Simulation summary

Crystal  Case  Method  Remark  out-of-plane IR intensity per cell [km/mol]
α-cristobalite SiO2(101) with 4.9 single silanols per nm²  band of the O-H stretch of weakly hydrogen-bonded OH bonded to Ga and Si (one mode per cell) at the reacting site before the step Ga-O-H* + HfCl4 → Ga-O-HfCl3* + HCl (earlier: GaMe3 binds at O-H and loses Me as CH4, then H2O replaces the grafted group's Me with OH, releasing CH4 (twice)), 1.6 nm² cell  rev-vdW-DF2  not checked against measurements  8.0